Computed values

| compound | space group | system | functional | remark | result |
|---|---|---|---|---|---|
| atomic fluorine adsorbed on iridium (111) with oxygen preadsorbed at 5.8 atoms/nm² | - | lateral cell area: 1.03 nm² | optB88-vdW//rev-vdW-DF2 | the same calculation in rev-vdW-DF2 missed its lab check on clean surfaces | energy of adsorption (negative = exothermic) -3.68 eV; ΔE_ads relative to the clean surface (positive = weaker adsorption) -0.06 eV |
| Pca2₁ Hf0.5Zr0.5O2 with 12.5% Ta on cation sites and 6.25% N on anion sites | - | unstressed, a single quasi-random Hf14Zr14Ta4O60N4 supercell, uniform P reversal in which polar and spacer layers trade places | PBEsol | not checked against measurements | energy of the switched state relative to the initial state, with the dopant sites unchanged 42.6 meV per formula unit; Psp (half the switching charge along c) 56.9 μC/cm² |
| amorphous Ga-Zn-O with Ga:Zn = 5:1 | - | O atom (neighbours Ga at 1.83 Å (which has 4 O), Ga at 1.84 Å (4 O), Zn at 2.00 Å (4 O)), pristine, quenched model 5, 1 eV broadening, energies calibrated against the measured ZnO peak | r²SCAN with a full core hole | such values missed their lab check; a learned potential made the glass | O K-edge absorption onset at a cross section of 0.25 Mb 532.83 eV; normalized first moment of the O K-edge XAS spectrum over 528–548 eV 538.41 eV; oxygen K-edge absorption peak energy (1st of 2 peaks) 534.9 eV; O K-edge photoabsorption peak location (no. 2 of 2) 538.7 eV |
| a-InGaZnO (In:Ga:Zn = 2:3:1) with one O atom replaced by F | - | at the oxygen site bound to gallium at 1.85 and 2.02 Å and to indium at 2.09 Å before defect formation | HSE06 (relaxed in HSE06) | a learned potential made the glass; not checked against measurements; one site in one model | Fermi level, counted upwards from the conduction band minimum, at which the ion takes two electrons and parts into a neutral O vacancy and a distant ion (charge +1) 0.45 eV |
| the reaction TaI5* → TaI4* + I* on Al-terminated Al3Ta(110) precovered with 5.0 C2H5 per nm² | - | 1.4 nm² cell | rev-vdW-DF2 | the layer rearranges into a higher form than its reference, and a lower one may exist | tantalum-iodine distance in the activated complex (bond being broken) 3.50 Å; magnitude of the TS imaginary frequency with the slab atoms held fixed 27 cm^-1; net Bader charge of the adsorbate at the transition state -0.38 e; ZPE(TS) − ZPE(reactant state) -0.01 eV |
| hydroxylated (-111) surface of monoclinic HfO2 with 2.3 terminal and 2.3 bridging OH groups per nm² | - | Mo atom (bonded to 4 N, and to 2 O of the surface) of intact adsorbed Mo(NtBu)2(NMe2)2, 0.57 nm⁻² coverage | r²SCAN ΔSCF on r²SCAN+rVV10 geometries | its lab check passed, but had no case like this; its calibration, in a metal, may not carry over; less sure for a transition metal in a compound | Mo 3d5/2 core ionization energy (relative to the vacuum level of the surface with no adsorbate, calibrated using one experimental peak) 235.37 eV |
| (101) surface of α-cristobalite SiO2 with a single-silanol density of 4.9 nm⁻² | - | Zr atom (in C9H24N3O3Zr; bonded to 3 N, and to 2 O of the surface) of the adsorbed product of the step O-Zr(NEtMe)3* + O3 → O-Zr(NEtMe)2(NMeCHMe-OOOH)* (earlier: Zr(NEtMe)4 binds at O-H and loses NEtMe as HNEtMe), 0.61 nm⁻² coverage | r²SCAN on r²SCAN+rVV10 geometries | the product may have lower forms | atoms-in-molecules (AIM) charge on Zr in the ground state 2.45 e; Q_Bader of Zr (final state, incl. core-hole charge) 2.39 e; adsorbate's uptake of Bader electrons in response to core ionisation (overstates the charge transfer) 0.20 |
| low-density amorphous InGaZnO4 (5.24 g/cm³) with one O atom replaced by F | - | 4-fold O site, pre-defect distances 1.86/1.90 Å to Ga and 2.03/2.27 Å to Zn | DD-PBE0 | a learned potential made the glass; not checked against measurements; one site in one model; includes a lasting rearrangement of the glass | Fermi level, counted upwards from the conduction band minimum, at which the ion takes two electrons and parts into a neutral O vacancy and a distant ion (charge +1) 0.10 eV |
| GaN | - | nearest-neighbor F_N–P_N pair, charge +1, spin 1/2, about C1 symmetry, nucleus: Ga with 3 N at 1.91 to 1.94 Å, 2.96 Å from the atom with the most spin | r²SCAN on HSE06 geometries | this charge is never the stable one; the isotropic part lacks core polarization; in a test radical the isotropic part was over 25% off the all-electron value | ⁶⁹Ga isotropic hyperfine coupling 378 MHz; dipolar hyperfine coupling T(⁶⁹Ga) (A∥ = A_iso + 2T) 39.6 MHz |
| hydroxylated α-Al2O3(0001), with 15.3 bridging OH per nm² | - | surface O atom (bonded to H and 2 Al, and to Al of the adsorbate; donating 2 H bonds to O; level with the adsorbate-free surface's top heavy atom; one of 3 alike) beside intact adsorbed Al2Cl6, coverage 0.73 per nm² | r²SCAN ΔSCF on r²SCAN+rVV10 geometries | its lab check passed, but had no case like this; partly dissociated, with a bond stretched by over 18% | O 1s core ionization energy (relative to the vacuum level of the surface with no adsorbate, calibrated using one experimental peak) 536.49 eV; O 1s binding energy shift relative to the substrate peak 2.25 eV; O 1s CLS in the initial-state approximation, relative to the substrate peak 1.65 eV; final-state term of ΔEB(O 1s) relative to the substrate peak 0.60 eV |
| wurtzite CdS | P63mc | Te on S's site | HSE06 | a further charge may be stable | sole stable charge state 0.00 e |
| Mg/Nb co-substituted HfO2 (monoclinic, P21/c) with cation fractions of 3.12% and 6.25%, respectively | - | zero pressure, one Hf29Nb2MgO64 SQS | PBEsol | not checked against measurements | relative energy with respect to the ferroelectric Pca2_1 phase -58.7 meV per formula unit |